Task: estimate the ωB97M-V//ωB97X-D3(BJ) result for the gas-phase dissociation AcOMe⁺ → CH3OCO⁺ + CH3 (parent molecule: methyl acetate) (remark: not checked against measurements).
Answer: E_diss at 0 K 1.32 eV

Q: What does r2SCAN with HSE06 band edges give for a hydrogen interstitial (H(i)) in B3 aluminium phosphide (at the chemical-potential limit giving the lowest formation energy, Δμ(H) = -0.71 eV (elemental reference)) (remark: not checked against measurements)?
A: The defect formation energy ΔH_D,q (q = +1, E_F = E_V) is 0.83 eV, the defect formation energy ΔH_D,q (q = -1, E_F = E_V) is 3.62 eV and the formation energy ΔE_f with the Fermi level at the center of the bandgap is 1.97 eV.

Task: estimate the r²SCAN result for the Ti_Cu–Cl_Cu defect pair in copper (Fm-3m, #225) (periodic simulation cell of 108 sites).
Answer: Ti–Cl interatomic distance (most energetically favourable geometry identified) 2.35 Å

Task: estimate the HSE06 (relaxed in HSE06) result for interstitial H in a non-crystalline In-Ga-Zn mixed oxide (In:Ga:Zn = 4:2:3 by moles of metal) (sample-averaged) (remark: a learned potential made the glass; the activation energy is too high, to judge by measurements).
Answer: minimax barrier for long-range diffusion starting at the lowest-energy site, charge state +1 1.50 eV

Q: What does r²SCAN give for a Zn atom (bonded to 4 O; to 5 O without the defect; 2.23 Å from the defect) at an O vacancy (charge +2; the missing O was bonded to 4 In and 1 Zn; nearest metals Zn at 2.2 Å, In at 2.5 Å, In at 2.6 Å, In at 2.7 Å and In at 2.8 Å) in amorphous InZnO_x (In/Zn = 5/1) (remark: not checked against measurements; a learned potential made the glass; without the cell's charged background, about 0.2 eV higher per unit of positive charge; with the core hole its sign may differ)?
A: The initial-state contribution to the Zn 1s binding energy shift from the average over Zn atoms in the defect-free film is 0.38 eV and the initial-state Zn 1s core-level binding energy shift relative to the same atom in the defect-free structure is 0.45 eV.

Q: What does HSE give for hydrogen on the oxygen site (H(O)) in tetragonal zirconium dioxide (chemical potentials referenced to the elemental phases) (remark: not checked against measurements)?
A: The formation energy ΔE_f with the Fermi level at the center of the bandgap is 2.26 eV, the stable charge state q at midgap E_F is 3 e, the defect formation energy ΔH_D,q (q = +3, E_F = E_V) is -6.34 eV, the defect formation energy ΔH_D,q (q = +1, E_F = E_V) is 0.37 eV and the defect formation energy ΔH_D,q (q = -1, E_F = E_V) is 10.60 eV.

Task: estimate the HSE result for O vacancy close to the Si(001)/HfSiO4 interface (0.4 Å into the amorphous HfSiO4 from interface 1, the upper (001) face of Si against HfSiO4, total charge +1, reaction: H in the O vacancy → the vacancy + H on a nearby anion) (remark: one path at one site in one model; not checked against measurements).
Answer: forward activation energy 1.89 eV

Task: estimate the HSE06 (partly with r2SCAN force constants) + T-matrix and Boltzmann transport result for manganese on the silicon site (Mn(Si)) in 4H-silicon carbide (P6_3mc, #186) (4H, site Si_k, q = +1, 2S = 2, n_def = 1 × 10²⁰ cm⁻³, no phonon-carrier scattering, directional avg.) (remark: the same calculation in r2SCAN missed its lab check on dopants that give free carriers; the defect's scattering is probably a little low; leaves out scattering by the defect's spin or reorientation; from a small supercell, whose images affect the defect strongly).
Answer: lattice thermal conductivity κ_L at 300 K for a boundary mean free path of 20 nm 25.8 W/(m K), lattice thermal conductivity κ_L at 300 K for a boundary mean free path of 100 nm 56.6 W/(m K) and lattice thermal conductivity κ_L at 300 K for a boundary mean free path of 1000 nm 113 W/(m K)

Q: What does HSE06 on r2SCAN geometries give for an In atom (neighbours O at 2.06, 2.08, 2.10 and 2.23 Å; nearest metal Zn at 3.00 Å; 2.46 Å from the defect) at an O vacancy holding two H (charge +1; as H2; the missing O was bonded to 2 In, 1 Ga and 1 Zn; nearest metals Zn at 2.2 Å, Ga at 2.3 Å, In at 2.6 Å, In at 2.6 Å and Ga at 3.2 Å) in amorphous InGaZnO4 of low density (4.75 g/cm³) (remark: a learned potential made the glass; this form is never the stable one in HSE06)?
A: The s-orbital spin population in the atom's PAW sphere is 0.005 electrons, the p component of the local spin magnetization in the PAW sphere is 0.004 electrons and the d-projected spin population within the atomic PAW sphere is 0.003 electrons.

Task: estimate the r2SCAN+rVV10 result for TiO2:Ga,Li (rutile, 2 Ga_Ti + 2 Li_i in 8 f.u.) (lowest-energy configuration found, zero stress, space group C2) (remark: not checked against measurements; functionals give different forms of the rutile cell).
Answer: fractional contribution of oxygen to the valence band edge 0.98, Ti character of the CBM 0.79, Ga character of the CBM 0.11 and O character of the CBM 0.10

Task: estimate the r2SCAN-D4//ωB97X-D3(BJ) result for gaseous Rh(CNMe) (name: (methyl isocyanide)rhodium) (remark: not checked against measurements).
Answer: ionisation energy (vertical) 6.65 eV, ionization energy (adiabatic) 6.67 eV, electron affinity at the fixed neutral geometry 0.45 eV, EA (adiabatic) 1.02 eV and vertical detachment energy of the anion 1.23 eV

Task: estimate the harmonic transition-state theory on r2SCAN+rVV10//rev-vdW-DF2 result for CHCC* → CH* + C2* on Mo(110) (remark: the same calculation in rev-vdW-DF2 missed its lab check on barriers).
Answer: log10 of the forward rate constant in s⁻¹ at 200 °C 8.2, log10 of the forward rate constant in s⁻¹ at 300 °C 9.1, log10 of the forward rate constant in s⁻¹ at 400 °C 9.7 and common logarithm of the rate constant of the back reaction in s⁻¹ per site, at 300 °C and unit coverages 0.2

Q: What does r2SCAN+rVV10 give for the reaction O-H* + Si(nPr)(OMe)3 → O-Si(OMe)3* + C3H8 (first ligand exchange) on α-cristobalite SiO2(101) with 4.9 single silanols per nm² (1.63 nm² cell)?
A: The TS distance between the H and C atoms that become bonded is 1.34 Å, the TS distance between the Si and O atoms that become bonded is 1.89 Å, the TS bond length of the O–H bond that is cleaved is 1.25 Å, the TS bond length of the Si–C bond that is cleaved is 2.09 Å and the lower bound on the magnitude of the imaginary frequency at the transition state is 1069 1/cm.

Task: estimate the optB88-vdW//rev-vdW-DF2 result for the reaction Ni(CH3NC(CH3)NCH2)* → Ni* + CH3NC(CH3)NCH2* on Ni-terminated δ-Ni2Si(100) (axes b < a < c) (remark: this method puts whole depositions too far uphill).
Answer: energy of reaction with all species adsorbed separately -0.05 eV

Q: What does optB88-vdW//rev-vdW-DF2 give for CH3CCH/Ru(0001) (remark: the same calculation in rev-vdW-DF2 missed its lab check)?
A: The adsorbate binding energy (negative = attractive) is -2.91 eV and the formation energy (reference species: CH4(g), H2(g)) is 1.86 eV.

Q: What does r2SCAN-D4/SMD//B3LYP-D4 give for the aqueous cleavage of the Si-O bond of Si(C3H7)(OH)2-OSiH3 (a cluster model of a low-k film or a silane's monolayer) by acid hydrolysis with H3O⁺ (3 further explicit waters, etchant at 1 mol/L, associative path) (remark: this method missed its lab check; probably too high, as the hydronium must stay beside the bond)?
A: The largest free energy barrier at 25 °C measured from the reactants or any preceding minimum is 88.9 kJ mol⁻¹ and the log10 k (Eyring, per bond, k in s⁻¹, 25 °C, 1 M etchant) is -2.8.